With HSE06, we obtain for Na$_{2}$TlNbO$_{4}$ [I$\bar{4}$2m, No. 121] (under biaxial strain of -1% in the (110) plane) a calculated direct gap E$_{g}$,dir of 4.739 eV and a direction-averaged hole mass m$_{h}$ (harmonic mean) of 2.122 mₑ.

Calculations on YSH [P$\bar{6}$m2, No. 187] with HSE06 yield a calculated direct gap E$_{g}$,dir of 3.032 eV.

With r2SCAN0, we obtain for Al$_{6}$C$_{3}$N$_{2}$ [R$\bar{3}$m, No. 166] ([1$\bar{1}$00] axis strained uniaxially by +1%) (remark: doubtful: the step to a band edge, which was taken from another method's bands, may not hold here) a calculated direct gap E$_{g}$,dir of 2.071 eV.

Calculations on C$_{16}$H$_{4}$Cl$_{4}$N$_{4}$ [P$\bar{1}$, No. 2] with HSE06+D3(BJ) yield a calculated direct gap E$_{g}$,dir of 2.357 eV and a direction-averaged hole mass m$_{h}$ (harmonic mean) of 1.271 mₑ.

Calculations on Zn$_{3}$Al$_{2}$S$_{5}$Se [R3, No. 146] (under biaxial strain of +1% in the (0001) plane) with revPBE0 yield a calculated direct gap E$_{g}$,dir of 4.120 eV and a median energy of optical excitations of 8.222 eV.

With HSE06, we obtain for AuBiTe [C2/c, No. 15] (in the AuSbTe lattice) a calculated direct gap E$_{g}$,dir of 0.812 eV.

With r2SCAN+D3(BJ), we obtain for WMo$_{2}$S$_{2}$Se$_{4}$ [P3m1, No. 156] a calculated direct gap E$_{g}$,dir of 1.065 eV.

With HSE06, we obtain for PbS [Cmcm, No. 63] a calculated direct gap E$_{g}$,dir of 1.685 eV and a direction-averaged hole mass m$_{h}$ (harmonic mean) of 0.215 mₑ. In experiments on PbS (Fm-3m), the hole mass is 0.1 m_e. In experiments on PbS (rocksalt, Fm-3m), the smallest direct gap is 0.41 eV (300 K).